Computed values

r2SCAN+rVV10 gives C substituting for N (next to 3 Mg, 1 Ti and 2 Zr) in Mg2ZrTiN4 (space group P2/m) (1 in 16) a substitution energy of 4.17 eV.
MACE-MPA-0 (machine-learned potential) gives IrCo5Ni (space group I4mm) (remark: without LO-TO splitting) a top optical phonon of 222 cm-1.
HSE06 hybrid DFT predicts that Cl substituting for S in BaCoSO (space group P21/m) (1 in 8) has a lattice constant a of 4.010 Å, a lattice constant b of 6.091 Å, a lattice constant c of 6.717 Å, a mean distance from the doped site to its 2 nearest neighbours of 2.625 Å and a change in volume per atom of 0.506 %.
r2SCAN meta-GGA predicts that Rb5CuO2Te (space group P4/mmm) has a median energy of the optical transitions of 5.787 eV.
HSE06 hybrid DFT predicts that Ti2AlC(11-20) (space group R3m, no. 160) (6.1 Å film) has a work function of 3.09 eV.
HSE06 hybrid DFT predicts that neutral Ti_Te in TiPd9Te2 (space group P4/mmm, no. 123) (24-atom cell) has a density of states within about 0.4 eV of the Fermi level of 0.405 states/eV per atom.
r2SCAN meta-GGA gives MgLaCu2Si2 (space group C2/m, no. 12) a lattice constant a of 7.179 Å, a lattice constant b of 4.144 Å and a lattice constant c of 7.162 Å.
MGGAC gives Zr_Y in YAl6 (space group P4/nbm, no. 125) (1 in 4) a density of states within about 0.4 eV of the Fermi level of 0.265 states/eV per atom.
HSE06 hybrid DFT gives a neutral Ga-on-Ag antisite in Ag6InGa8 (space group R-3) (30-atom cell) a density of states within about 0.4 eV of the Fermi level of 0.248 states/eV per atom.
HSE06 hybrid DFT gives LaTlSeTe(11-20) (space group R3m, no. 160) (11.2 Å film) an electron affinity of 2.80 eV.
HSE06 hybrid DFT predicts that IrNi3Ge2 (space group Pmc21) has a density of states within about 0.4 eV of the Fermi level of 0.232 states/eV per atom.
HSE06 hybrid DFT gives MgCd3TeSe3 (space group R3m) an energy of formation of -0.85 eV/atom.
vdW-DF-cx predicts that neutral V_Li in Na2Li2ZrO4 (space group C2/m, no. 12) (27-atom cell, from the pure elements) (remark: doubtful: it includes the strain energy of another functional's geometry) has a defect formation energy of 4.25 eV.
GGA-PBEsol gives Fe2CoPt2Ni(110) (space group P4mm, no. 99) (5.6 Å film) a net moment of 1.62 μB/atom.
HSE12s predicts that La substituting for Yb in YbAs (space group Fm-3m) (1 in 16) has a density of states within about 0.4 eV of the Fermi level of 0.904 states/eV per atom.
GGA-PBEsol predicts that CaPtGe (space group Imm2, no. 44) has a density of states within about 0.4 eV of the Fermi level of 0.376 states/eV per atom.
SevenNet-0 (machine-learned potential) predicts that Ga3PAsSb (space group Cmc21, no. 36) has a shear modulus (Hill average) of 22.25 GPa, a Young's modulus (Hill average) of 58.77 GPa, a Poisson's ratio (Hill average) of 0.321, a Vickers hardness (empirical estimate) of 3.359 GPa, a longitudinal speed of sound in a polycrystal of 4.133 km/s and a transverse speed of sound in a polycrystal of 2.122 km/s.
PBEsol+DMFT predicts that TiPd2SiGe (space group I4mm, no. 107) has a largest lasting moment of a d shell in the paramagnet of 0.300 μB, a largest instantaneous moment of a d shell of 1.684 μB and a mass enhancement of the quasiparticles of 1.231.
BEEF-vdW predicts that V2MoAl (space group P42/mmc, no. 131) has a density of states within about 0.4 eV of the Fermi level of 1.220 states/eV per atom.
GGA-PBEsol gives TaPd3 (space group P21/m, no. 11) a bulk modulus of 238 GPa.
DFT-LDA predicts that a (001) slab of RhSb (about 10 Å thick, with Bi for the outermost Sb) has a work function of 4.49 eV.
r2SCAN+SOC gives Ti2CAs(11-20) (space group R-3m, no. 166) (7.9 Å film) a work function of 4.30 eV.
optB86b-vdW gives LaRu2Si2N (space group I4/mmm, no. 139) a density of states within about 0.4 eV of the Fermi level of 0.367 states/eV per atom.
r2SCAN meta-GGA predicts that Te_Sb (next to 3 Ba and 6 K) in KBaSb (space group P31m, no. 157) (1 in 18) has a lattice constant a of 9.025 Å, a lattice constant c of 5.228 Å, a mean distance from the doped site to its 9 nearest neighbours of 3.575 Å and a change in volume per atom of -0.016 %.